First-principles data

We ran RPBE on a Ga DB backed by three N atoms near the interface of SiO₂ with the polar faces of Al₀.₂₅Ga₀.₇₅N (0.6 Å into the Al0.25Ga0.75N from interface 1, the metal face, (0001), of Al0.25Ga0.75N against SiO2, total charge 0, reaction: Ga-H + H′2 → Ga-H′ + HH′) (remark: one path at one site in one model; more than one step, with one saddle converged; not checked against measurements) and found that its transition-state energy E_TS referenced to the isolated neutral passivated dangling bond and H₂(g) is 1.09 eV.